{"compound": "Mn3Si (trimanganese silicide)", "space_group": "#225", "system": "V_Si^0 center, 32-atom cell, Mn-rich growth conditions", "method": "LAK", "remark": "doubtful: it includes the strain energy of another functional's geometry", "defect formation enthalpy ΔHf [eV]": 2.69}
{"compound": "Ga2Al3PAs4", "space_group": "#44", "system": "V_Ga^0 center (next to 4 As), relative to the pure elements, supercell of 30 atoms", "method": "MACE-MPA-0 (machine-learned potential)", "defect formation enthalpy ΔHf [eV]": 3.04}